C14H18Br2At2N2 in P-1, no. 2, +0.75% uniaxial deformation along [100] by r2SCAN → V/N 13.4 Å^3/atom
LaY3Ag4O4 (lanthanum yttrium silver oxide) in I4mm, no. 107, ε_biax = -2% in the (100) plane by r2SCAN → V/N 18.5 Å^3/atom